Relaxed structures from a DFT study of interstitial H near the interface of HfO2 on GaN(0001)

They can include metastable forms and reference structures, such as a clean host or a free molecule. Learned potentials proposed many of the starting structures, and made any amorphous part.

A periodic cell (Ga75H5Hf36N75O73, charge -1), relaxed in r2SCAN:
264
Lattice="11.4785 0 0 -0.4415 11.47 0 0.3635 -0.1144 23.3649" pbc="T T T"
N 6.713 0.425 0.088
N 8.955 2.603 0.087
N 5.771 3.369 0.1
N 2.56 3.963 0.134
N 1.87 7.044 0.145
N 10.24 7.888 0.095
N 1.002 10.248 0.106
N 0.558 1.579 0.179
N 10.979 4.719 0.159
N 4.914 6.389 0.152
N 6.993 8.642 0.201
N 4.169 9.352 0.236
N 8.013 5.637 0.27
N 9.323 10.928 0.328
N 3.671 0.969 0.405
Ga 4.371 4.579 0.714
Ga 0.555 8.412 0.693
Ga 8.813 9.075 0.705
Ga 8.48 0.848 0.777
Ga 10.739 2.914 0.819
Ga 7.542 3.79 0.775
Ga 1.266 5.287 0.777
Ga 9.844 6.119 0.808
Ga 5.847 10.08 0.844
Ga 2.797 10.587 0.78
Ga 5.394 1.626 0.889
Ga 2.234 2.191 0.901
Ga 6.638 6.87 0.942
Ga 3.557 7.597 0.894
Ga -0.342 11.378 0.981
N 4.445 4.575 2.727
N 0.515 8.393 2.71
N 8.882 9.138 2.724
N 8.47 0.764 2.753
N 5.382 1.54 2.823
N 2.265 2.254 2.841
N 10.68 3.002 2.794
N 7.578 3.817 2.756
N 1.361 5.322 2.757
N 9.781 6.104 2.777
N 3.585 7.623 2.832
N 5.83 9.978 2.807
N 2.728 10.664 2.775
N 6.674 6.859 2.855
N -0.374 11.412 2.884
Ga 6.717 0.273 3.434
Ga 3.609 0.978 3.411
Ga 8.904 2.537 3.408
Ga 5.798 3.339 3.396
Ga 2.695 4.061 3.397
Ga 11.089 4.805 3.402
Ga 8.027 5.591 3.425
Ga 4.895 6.335 3.427
Ga 1.801 7.106 3.396
Ga 10.224 7.897 3.376
Ga 7.136 8.667 3.413
Ga 4.062 9.417 3.408
Ga 0.98 10.135 3.429
Ga 9.308 10.911 3.409
Ga 0.502 1.745 3.466
N 6.707 0.24 5.38
N 3.604 0.99 5.367
N 0.497 1.759 5.409
N 8.902 2.527 5.377
N 5.808 3.312 5.356
N 2.706 4.065 5.364
N 11.093 4.818 5.376
N 8.017 5.593 5.384
N 4.915 6.355 5.38
N 1.814 7.112 5.368
N 10.217 7.886 5.357
N 7.135 8.649 5.376
N 4.051 9.406 5.371
N 0.953 10.158 5.388
N 9.326 10.927 5.37
Ga 8.467 0.739 6.019
Ga 5.375 1.513 5.972
Ga 2.276 2.27 5.982
Ga 10.661 3.044 6.035
Ga 7.579 3.806 5.997
Ga 4.476 4.574 5.99
Ga 1.377 5.332 6.009
Ga 9.784 6.106 6.012
Ga 6.683 6.871 6.01
Ga 3.584 7.628 5.999
Ga 0.494 8.38 6.02
Ga 8.895 9.15 6.027
Ga 5.812 9.921 6.006
Ga 2.723 10.674 5.999
Ga 11.093 11.435 6.003
N 5.386 1.495 7.915
N 2.277 2.271 7.929
N 4.488 4.573 7.935
N 2.715 10.675 7.948
N 11.534 -0.017 7.96
N 8.469 0.724 7.975
N 10.67 3.047 8.013
N 7.589 3.799 7.951
N 1.379 5.332 7.98
N 9.778 6.102 7.98
N 6.679 6.875 7.975
N 3.579 7.627 7.965
N 0.485 8.382 7.982
N 8.895 9.158 7.99
N 5.805 9.913 7.957
Ga 3.617 1.002 8.534
Ga 5.809 3.278 8.533
Ga 2.729 4.048 8.55
Ga 6.694 0.217 8.593
Ga 0.531 1.751 8.604
Ga 8.892 2.503 8.595
Ga 11.094 4.846 8.647
Ga 8.005 5.594 8.591
Ga 4.906 6.356 8.597
Ga 1.819 7.12 8.612
Ga 7.127 8.665 8.643
Ga 4.045 9.41 8.599
Ga 0.938 10.182 8.57
Ga 10.195 7.88 8.656
Ga 9.352 10.93 8.656
N 6.7 0.204 10.54
N 3.637 1.01 10.455
N 5.816 3.262 10.457
N 2.765 4.036 10.486
N 7.98 5.584 10.541
N 0.93 10.195 10.505
N 0.562 1.762 10.579
N 8.891 2.479 10.566
N 4.88 6.358 10.562
N 1.797 7.116 10.594
N 10.183 7.877 10.616
N 7.116 8.683 10.596
N 4.031 9.419 10.553
N 9.373 10.936 10.623
N 11.103 4.855 10.662
Ga 5.39 1.499 11.145
Ga 2.368 2.267 11.138
Ga 10.67 3.026 11.089
Ga 7.548 3.781 11.068
Ga 4.527 4.532 11.126
Ga 1.469 5.277 11.143
Ga 6.67 6.896 11.143
Ga 0.466 8.447 11.132
Ga 2.705 10.72 11.081
Ga 8.436 0.669 11.202
Ga 3.565 7.658 11.196
Ga 11.578 -0.023 11.274
Ga 9.699 6.117 11.318
Ga 5.769 9.946 11.286
Ga 8.877 9.158 11.361
O 5.345 1.316 12.94
O 10.591 2.795 12.939
O 7.519 3.667 12.935
O 4.82 4.239 12.944
O 2.074 5.263 12.944
H 8.863 9.238 12.91
O 2.49 11.044 12.855
O 2.499 2.397 13.026
O 6.431 6.906 12.981
O 0.625 8.623 13.002
O 0.324 0.078 13.142
O 8.293 0.61 13.13
O 9.245 6.219 13.091
O 3.395 7.869 13.073
O 5.632 9.933 13.142
Hf 8.818 2.468 13.935
Hf 1.538 7.038 13.895
Hf 0.692 1.934 14.01
Hf 6.465 5.118 14.091
Hf 3.921 0.846 14.151
Hf 5.158 8.056 14.167
Hf 3.363 4.351 14.345
Hf 1.245 10.195 14.346
O 4.724 6.049 14.608
O 11.447 5.99 14.696
Hf 6.913 11.076 14.706
Hf 9.438 6.189 15.037
O 6.866 8.992 14.958
O 8.963 4.103 15.081
O 3.113 10.455 15.131
O 1.889 0.806 15.156
O 1.473 3.423 15.206
O 10.474 1.825 15.38
O 3.978 2.557 15.44
O 2.433 5.895 15.428
O 5.576 0.434 15.52
O 1.511 8.289 15.456
O 7.794 1.711 15.581
O 7.441 6.335 15.593
O 6.038 4.104 15.764
O -0.104 10.154 15.841
O 8.599 10.704 15.871
O 4.35 8.403 16.084
O 9.718 7.947 16.246
Hf 0.699 4.954 16.362
Hf 10.73 0.163 16.697
Hf 5.981 2.248 16.721
Hf 7.848 8.81 16.662
Hf 4.228 10.412 16.811
Hf 9.34 3.108 16.937
O 9.998 5.28 16.868
Hf 2.538 2.208 17.038
Hf 3.008 7.173 16.965
O 6.296 10.245 17.057
Hf 0.037 8.585 17.224
O 4.585 5.823 17.288
O 2.382 4.296 17.408
Hf 6.601 5.467 17.43
O 0.847 1.206 17.549
O 0.829 6.639 17.463
O 3.603 0.528 17.643
O 7.515 3.472 17.606
O 11.351 3.607 17.65
O 2.12 8.981 17.812
O 6.851 7.522 17.905
O 9.81 1.41 18.06
O 4.442 2.881 18.089
O 10.656 10.196 18.242
O 6.131 0.955 18.354
O 8.196 9.576 18.666
O 8.352 5.802 18.812
O 4.501 9.866 18.783
Hf 3.702 4.788 18.88
Hf 10.297 5.567 18.885
O 3.172 6.856 19.036
O 10.493 7.588 19.101
Hf 6.4 10.616 19.143
Hf 11.573 2.255 19.211
O 2.269 2.467 19.303
O 5.8 4.898 19.26
Hf 4.275 1.202 19.595
O 10.016 3.638 19.651
Hf 7.857 7.601 19.744
Hf 2.938 8.997 19.672
Hf 9.636 10.474 19.982
O 1.753 4.956 20.179
O 2.359 10.803 20.292
O 8.346 0.17 20.443
O 11.365 0.611 20.393
O 6.399 8.938 20.445
O 1.341 8.069 20.605
O 5.69 0.072 20.722
O 5.51 2.523 20.688
O 9.962 5.849 21.038
O 9.042 8.712 20.971
O 3.974 4.729 21.081
Hf 6.112 4.442 21.153
O 6.855 6.478 21.188
O 3.907 7.953 21.199
O 0.296 3.014 21.256
O 7.901 3.399 21.285
Hf 2.406 6.519 21.306
Hf 10.909 7.79 21.264
O 11.152 9.867 21.27
O 2.981 1.491 21.426
Hf 2.268 3.345 21.439
Hf 7.051 1.348 21.493
Hf 1.452 -0.068 21.618
Hf 9.956 3.902 21.673
H 0.61 6.346 21.866
Hf 5.715 8.029 22.067
H 8.275 5.758 22.643
H 9.804 10.817 22.683
H 3.99 0.956 22.751

A periodic cell (Ga75H5Hf36N75O73, charge +1), relaxed in r2SCAN:
264
Lattice="11.4785 0 0 -0.4415 11.47 0 0.3635 -0.1144 23.3649" pbc="T T T"
N 8.945 2.495 0.03
N 4.933 6.279 0.048
N 6.75 0.35 0.12
N 5.837 3.238 0.053
N 2.607 3.851 0.083
N 1.858 6.93 0.103
N 10.252 7.802 0.139
N 0.561 1.433 0.176
N 10.993 4.63 0.17
N 7.01 8.567 0.202
N 4.202 9.256 0.229
N 3.657 0.855 0.299
N 8.026 5.565 0.282
N 1.038 9.993 0.323
N 9.318 10.827 0.384
Ga 4.42 4.459 0.677
Ga 8.493 0.753 0.827
Ga 10.717 2.803 0.811
Ga 7.583 3.708 0.777
Ga 1.309 5.159 0.762
Ga 0.551 8.187 0.844
Ga 8.806 8.995 0.784
Ga 2.863 10.487 0.81
Ga 5.389 1.508 0.871
Ga 2.263 2.092 0.858
Ga 9.837 6.029 0.851
Ga 6.638 6.792 0.923
Ga 3.58 7.492 0.857
Ga 5.876 10.013 0.856
Ga -0.35 11.231 0.984
N 7.598 3.737 2.745
N 4.47 4.49 2.679
N 1.384 5.228 2.733
N 8.488 0.69 2.783
N 5.38 1.459 2.798
N 2.282 2.165 2.79
N 10.694 2.912 2.769
N 9.795 6.018 2.791
N 6.679 6.782 2.832
N 3.596 7.533 2.792
N 0.525 8.275 2.784
N 8.895 9.049 2.761
N 5.843 9.902 2.806
N 2.75 10.584 2.773
N -0.349 11.316 2.875
Ga 6.723 0.201 3.437
Ga 3.62 0.901 3.416
Ga 0.524 1.658 3.45
Ga 8.918 2.464 3.423
Ga 5.814 3.256 3.38
Ga 2.722 3.97 3.375
Ga 11.113 4.717 3.399
Ga 8.029 5.512 3.426
Ga 4.907 6.25 3.414
Ga 1.835 6.998 3.424
Ga 10.226 7.804 3.429
Ga 7.136 8.587 3.427
Ga 4.08 9.329 3.409
Ga 1.004 10.05 3.447
Ga 9.327 10.836 3.428
N 5.82 3.254 5.335
N 2.726 4.002 5.339
N 6.716 0.186 5.375
N 3.617 0.934 5.357
N 0.519 1.704 5.387
N 8.917 2.477 5.377
N 11.114 4.76 5.361
N 8.026 5.537 5.374
N 4.926 6.292 5.36
N 1.838 7.047 5.373
N 10.23 7.826 5.378
N 7.144 8.591 5.374
N 4.062 9.343 5.363
N 0.974 10.099 5.389
N 9.344 10.871 5.373
Ga 8.479 0.687 6.013
Ga 5.387 1.462 5.969
Ga 2.296 2.215 5.983
Ga 10.681 2.989 6.024
Ga 7.584 3.753 5.994
Ga 4.491 4.514 5.987
Ga 1.399 5.268 6.005
Ga 9.796 6.043 6.009
Ga 6.69 6.814 6.004
Ga 3.604 7.567 6.004
Ga 0.515 8.322 6.024
Ga 8.904 9.096 6.027
Ga 5.823 9.868 6.003
Ga 2.743 10.622 6
Ga 11.114 11.383 5.997
N 5.399 1.466 7.906
N 2.303 2.239 7.929
N 7.589 3.769 7.946
N 4.502 4.537 7.933
N 5.817 9.882 7.949
N 2.737 10.655 7.944
N 11.112 11.426 7.943
N 8.484 0.695 7.963
N 10.689 3.021 7.992
N 1.398 5.303 7.968
N 9.789 6.072 7.967
N 6.683 6.842 7.96
N 3.595 7.592 7.962
N 0.504 8.356 7.978
N 8.906 9.126 7.975
Ga 5.813 3.239 8.546
Ga 6.705 0.193 8.575
Ga 3.644 0.976 8.553
Ga 0.55 1.726 8.582
Ga 8.908 2.482 8.564
Ga 2.741 4.023 8.551
Ga 11.112 4.824 8.625
Ga 8.012 5.57 8.57
Ga 4.918 6.322 8.598
Ga 1.833 7.094 8.606
Ga 10.21 7.856 8.635
Ga 7.141 8.629 8.622
Ga 4.055 9.38 8.585
Ga 0.961 10.162 8.559
Ga 9.372 10.898 8.627
N 6.72 0.195 10.519
N 3.681 1.007 10.488
N 0.58 1.769 10.549
N 8.907 2.49 10.533
N 5.815 3.228 10.48
N 2.766 4.042 10.489
N 7.986 5.588 10.515
N 4.035 9.407 10.534
N 0.956 10.211 10.491
N 11.117 4.867 10.63
N 4.888 6.342 10.568
N 1.804 7.125 10.592
N 10.197 7.885 10.591
N 7.134 8.662 10.571
N 9.399 10.924 10.587
Ga 10.691 3.039 11.034
Ga 7.555 3.788 11.019
Ga 8.472 0.672 11.124
Ga 2.384 2.265 11.118
Ga 4.529 4.515 11.131
Ga 1.472 5.29 11.143
Ga 6.678 6.889 11.143
Ga 0.472 8.467 11.099
Ga 2.725 10.714 11.091
Ga 11.591 -0.007 11.234
Ga 5.435 1.464 11.218
Ga 3.576 7.653 11.183
Ga 5.785 9.921 11.207
Ga 9.711 6.124 11.267
Ga 8.889 9.157 11.34
O 10.616 2.894 12.889
O 7.491 3.735 12.885
H 8.844 9.268 12.89
O 2.521 11.073 12.87
O 8.36 0.674 13.029
O 2.517 2.419 13.002
O 4.781 4.228 12.964
O 2.05 5.358 12.958
O 9.229 6.311 13.026
O 6.395 6.936 12.985
O 0.607 8.734 12.97
O 0.335 0.175 13.099
O 5.51 1.17 13.055
O 3.377 7.938 13.068
O 5.626 9.932 13.058
Hf 8.818 2.541 13.83
Hf 0.704 2.035 13.947
Hf 1.526 7.166 13.864
Hf 6.425 5.135 14.07
Hf 3.911 0.861 14.198
Hf 5.118 8.089 14.177
Hf 1.175 10.311 14.31
Hf 3.338 4.461 14.367
Hf 6.715 11.23 14.446
O 4.677 6.078 14.595
O 11.4 6.137 14.664
O 8.956 4.219 14.974
Hf 9.366 6.307 14.956
O 6.683 9.2 15.022
O 1.884 0.931 15.137
O 1.437 3.558 15.141
O 3.014 10.545 15.21
O 10.408 1.945 15.315
O 7.642 1.833 15.36
O 3.987 2.602 15.41
O 2.387 6.115 15.406
O 7.379 6.389 15.521
O 1.335 8.447 15.474
O 5.537 0.385 15.622
O 11.194 10.333 15.697
O 5.984 4.189 15.79
O 8.362 10.928 15.936
O 4.241 8.421 16.063
O 9.594 8.102 16.175
Hf 0.688 5.122 16.277
Hf 6.04 2.295 16.645
Hf 10.593 0.316 16.653
Hf 7.714 9.072 16.681
Hf 9.38 3.309 16.81
O 9.924 5.44 16.83
Hf 2.53 2.319 16.96
Hf 11.327 8.707 17.009
Hf 4.024 10.38 16.964
Hf 2.972 7.212 17.064
O 2.51 4.482 17.186
O 4.66 6.021 17.345
O 0.818 1.371 17.445
Hf 6.681 5.552 17.4
O 5.998 10.04 17.405
O 7.563 3.563 17.524
O 11.35 3.792 17.548
O 0.684 6.779 17.508
O 3.526 0.674 17.682
O 6.983 7.561 17.876
O 2.379 9.092 17.875
O 9.777 1.645 17.98
O 4.475 2.915 18.071
O 10.585 10.275 18.11
O 6.272 1.066 18.336
O 8.165 9.721 18.695
Hf 3.826 4.776 18.755
Hf 10.348 5.755 18.847
O 8.394 5.814 18.872
Hf 11.583 2.431 19.083
O 2.937 6.684 19.123
O 10.242 7.761 19.15
O 2.089 3.1 19.218
O 5.855 4.958 19.243
O 4.238 10.463 19.154
Hf 6.391 10.716 19.297
Hf 4.552 1.254 19.526
O 10.241 3.869 19.702
Hf 7.943 7.678 19.68
Hf 2.83 9.16 19.883
Hf 9.616 10.567 19.936
O 11.43 0.613 19.962
O 6.379 8.976 20.41
O 8.455 0.309 20.486
O 5.673 2.653 20.669
O 1.229 7.98 20.792
O 5.862 0.263 20.872
O 3.828 4.794 20.91
O 2.957 1.541 21.048
O 1.172 5.117 21.015
O 8.985 8.867 21.042
O 2.122 10.559 20.957
Hf 6.242 4.536 21.131
O 10.073 6.012 21.125
O 6.941 6.552 21.149
O 3.954 8.012 21.128
O 0.342 2.64 21.294
O 8.049 3.622 21.311
Hf 2.523 6.503 21.298
Hf 2.26 3.43 21.367
Hf 10.756 7.961 21.366
O 11.041 10.124 21.423
Hf 1.192 0.415 21.498
Hf 7.216 1.527 21.629
Hf 10.155 4.014 21.688
Hf 5.784 8.035 22.042
H 4.032 0.776 22.641
H 8.324 5.675 22.651
H 1.432 9.789 22.669
H 9.784 10.677 22.736

A periodic cell (Ga75H5Hf36N75O73, net moment 1 μB), relaxed in r2SCAN:
264
Lattice="11.4785 0 0 -0.4415 11.47 0 0.3635 -0.1144 23.3649" pbc="T T T"
N 8.942 2.591 0.02
N 5.802 3.367 0.042
N 6.726 0.436 0.056
N 0.579 1.59 0.15
N 2.575 3.98 0.103
N 10.992 4.729 0.109
N 4.908 6.383 0.081
N 1.835 7.03 0.105
N 10.255 7.884 0.078
N 0.999 10.262 0.087
N 8.024 5.641 0.248
N 7.005 8.638 0.186
N 4.175 9.385 0.151
N 9.333 10.929 0.31
N 3.677 0.984 0.369
Ga 4.393 4.569 0.703
Ga 0.561 8.438 0.695
Ga 8.819 9.084 0.723
Ga 8.487 0.84 0.784
Ga 10.735 2.909 0.793
Ga 7.56 3.796 0.771
Ga 1.271 5.271 0.794
Ga 9.847 6.116 0.811
Ga 5.853 10.089 0.829
Ga 2.795 10.606 0.773
Ga 5.404 1.628 0.872
Ga 2.248 2.203 0.901
Ga 6.646 6.863 0.938
Ga 3.562 7.62 0.856
Ga -0.337 11.391 0.977
N 8.475 0.769 2.741
N 7.585 3.821 2.735
N 4.454 4.58 2.695
N 1.364 5.327 2.745
N 0.519 8.402 2.689
N 8.887 9.143 2.713
N 5.387 1.549 2.798
N 2.271 2.266 2.825
N 10.681 3.009 2.758
N 9.787 6.108 2.759
N 6.673 6.862 2.836
N 3.587 7.633 2.782
N 5.83 9.983 2.779
N 2.733 10.673 2.751
N -0.369 11.423 2.869
Ga 6.718 0.279 3.427
Ga 3.615 0.987 3.407
Ga 8.909 2.542 3.406
Ga 5.806 3.344 3.391
Ga 2.706 4.069 3.396
Ga 11.091 4.808 3.404
Ga 8.03 5.595 3.423
Ga 4.894 6.342 3.416
Ga 1.806 7.116 3.389
Ga 10.231 7.901 3.377
Ga 7.136 8.674 3.409
Ga 4.064 9.425 3.401
Ga 0.985 10.146 3.425
Ga 9.315 10.918 3.411
Ga 0.505 1.757 3.46
N 5.812 3.32 5.344
N 10.222 7.894 5.346
N 6.709 0.246 5.367
N 3.607 0.998 5.355
N 0.502 1.77 5.397
N 8.906 2.535 5.367
N 2.712 4.073 5.354
N 11.097 4.824 5.366
N 8.02 5.601 5.372
N 4.915 6.363 5.362
N 1.819 7.122 5.351
N 7.137 8.658 5.363
N 4.052 9.413 5.356
N 0.958 10.167 5.376
N 9.331 10.934 5.363
Ga 11.54 -0.025 6.001
Ga 8.469 0.747 6.015
Ga 5.378 1.521 5.969
Ga 2.281 2.279 5.982
Ga 10.665 3.051 6.034
Ga 7.582 3.814 5.995
Ga 4.481 4.583 5.988
Ga 1.382 5.341 6.004
Ga 9.787 6.114 6.009
Ga 6.684 6.879 6.004
Ga 3.586 7.636 5.997
Ga 0.498 8.389 6.017
Ga 8.898 9.157 6.023
Ga 5.814 9.929 6.002
Ga 2.727 10.683 5.997
N 5.387 1.506 7.911
N 2.282 2.281 7.931
N 7.589 3.81 7.949
N 4.491 4.583 7.934
N 2.718 10.688 7.947
N 11.539 -0.005 7.957
N 8.47 0.734 7.971
N 10.673 3.057 8.009
N 1.382 5.345 7.975
N 9.779 6.115 7.976
N 6.678 6.886 7.969
N 3.58 7.638 7.962
N 0.486 8.393 7.979
N 8.895 9.167 7.984
N 5.805 9.923 7.953
Ga 3.622 1.012 8.538
Ga 5.81 3.286 8.532
Ga 2.73 4.061 8.547
Ga 6.694 0.228 8.586
Ga 0.535 1.762 8.601
Ga 8.895 2.516 8.586
Ga 11.096 4.858 8.642
Ga 8.005 5.607 8.585
Ga 4.908 6.367 8.593
Ga 1.82 7.132 8.61
Ga 7.129 8.674 8.636
Ga 4.046 9.42 8.595
Ga 0.942 10.192 8.569
Ga 9.356 10.938 8.645
Ga 10.196 7.892 8.652
N 6.701 0.215 10.538
N 3.646 1.021 10.467
N 5.816 3.267 10.462
N 2.766 4.052 10.491
N 7.98 5.6 10.54
N 0.935 10.207 10.51
N 0.567 1.775 10.586
N 8.893 2.493 10.565
N 4.88 6.37 10.566
N 1.797 7.13 10.604
N 10.181 7.892 10.62
N 7.116 8.694 10.596
N 4.031 9.43 10.557
N 9.378 10.945 10.617
N 11.102 4.87 10.663
Ga 2.373 2.282 11.128
Ga 10.673 3.043 11.078
Ga 7.549 3.796 11.052
Ga 4.531 4.543 11.117
Ga 1.465 5.291 11.142
Ga 6.669 6.909 11.139
Ga 0.464 8.459 11.13
Ga 2.707 10.731 11.083
Ga 8.442 0.682 11.172
Ga 5.399 1.506 11.161
Ga 3.565 7.67 11.189
Ga 11.578 -0.01 11.26
Ga 9.7 6.131 11.309
Ga 5.77 9.955 11.269
Ga 8.876 9.173 11.358
O 10.591 2.824 12.941
O 7.509 3.686 12.928
H 8.845 9.264 12.911
O 2.502 11.047 12.871
O 5.378 1.301 12.971
O 2.518 2.404 13.032
O 4.823 4.246 12.951
O 2.076 5.276 12.961
O 6.41 6.92 12.99
O 0.624 8.65 13.014
O 0.333 0.098 13.144
O 8.302 0.625 13.11
O 9.222 6.235 13.089
O 3.382 7.888 13.086
O 5.627 9.953 13.138
Hf 8.81 2.485 13.906
Hf 1.534 7.059 13.885
Hf 0.698 1.953 13.975
Hf 6.456 5.127 14.079
Hf 3.921 0.855 14.158
Hf 5.138 8.061 14.168
Hf 3.363 4.369 14.334
Hf 1.233 10.217 14.338
O 4.708 6.056 14.62
Hf 6.872 11.104 14.628
O 11.437 5.999 14.69
Hf 9.429 6.189 15.017
O 6.817 9.023 14.968
O 8.941 4.117 15.07
O 1.875 0.837 15.166
O 1.493 3.428 15.21
O 3.084 10.476 15.174
O 10.46 1.855 15.373
O 2.415 5.923 15.444
O 7.757 1.726 15.544
O 3.987 2.563 15.456
O 1.471 8.283 15.489
O 5.565 0.427 15.556
O 7.434 6.35 15.587
O 6.045 4.113 15.779
O -0.148 10.17 15.806
O 8.548 10.735 15.862
O 4.311 8.418 16.111
O 9.691 7.954 16.231
Hf 0.694 4.967 16.337
Hf 7.836 8.858 16.634
Hf 10.709 0.192 16.663
Hf 6.009 2.26 16.704
Hf 9.364 3.144 16.915
O 9.989 5.252 16.868
Hf 4.194 10.432 16.854
Hf 2.489 2.237 16.996
Hf 2.991 7.187 16.966
O 6.246 10.214 17.118
Hf -0.017 8.611 17.189
O 4.641 5.874 17.29
O 2.396 4.351 17.409
Hf 6.673 5.485 17.415
O 0.843 1.186 17.547
O 0.685 6.61 17.544
O 7.532 3.463 17.609
O 11.41 3.57 17.576
O 3.535 0.546 17.681
O 6.887 7.541 17.905
O 2.037 8.943 17.855
O 9.808 1.434 18.06
O 4.444 2.889 18.09
O 10.632 10.226 18.205
O 6.046 0.921 18.417
O 8.19 9.623 18.654
Hf 3.794 4.803 18.802
O 8.417 5.83 18.815
O 4.434 9.825 18.839
Hf 10.397 5.664 18.855
O 3.101 6.795 19.035
O 10.357 7.695 19.115
Hf 6.377 10.59 19.133
Hf 11.548 2.263 19.178
O 5.855 4.896 19.24
O 2.247 2.559 19.297
Hf 4.2 1.301 19.551
O 10.093 3.74 19.61
Hf 7.933 7.638 19.684
Hf 2.843 8.949 19.695
Hf 9.632 10.531 19.948
O 8.303 0.23 20.421
O 11.366 0.616 20.352
O 6.436 8.974 20.449
O 2.356 10.748 20.361
O 1.525 5.071 20.544
O 5.621 2.498 20.671
O 5.619 0.051 20.841
O 1.333 7.875 20.811
O 3.968 4.709 20.979
O 9.03 8.806 21.006
Hf 6.146 4.474 21.139
O 10.146 5.915 21.054
O 6.929 6.488 21.147
O 4 7.938 21.117
O 11.188 9.896 21.2
O 0.25 2.913 21.254
O 7.961 3.48 21.251
Hf 10.827 7.88 21.302
O 2.994 1.509 21.368
Hf 2.644 6.466 21.406
Hf 7.19 1.503 21.544
Hf 2.191 3.358 21.465
H 4.85 10.881 21.49
Hf 1.441 -0.033 21.628
Hf 10.031 3.95 21.655
Hf 5.806 8.017 22.058
H 8.279 5.76 22.621
H 3.979 0.999 22.719
H 9.789 10.821 22.662
